Calculated properties

## YBiS3 in P21/m
r²SCAN+rVV10 results
bulk-to-shear modulus ratio: 1.87
longitudinal sound velocity: 3.46 km/s
speed of sound (transverse waves): 1.93 km/s
mean sound speed: 2.15 km/s
TD: 217 K
minimal lattice thermal conductivity (k_min): 0.47 W/m·K

## monoclinic La6Ru2Ga in C2/m, monoclinic
r²SCAN results
remark: metallic, and in good metals electrons carry most of the heat
bulk-to-shear modulus ratio: 2.91
longitudinal sound velocity: 2.73 km/s
speed of sound (transverse waves): 1.33 km/s
mean sound speed: 1.49 km/s
TD: 146 K
minimal lattice thermal conductivity (k_min): 0.32 W/m·K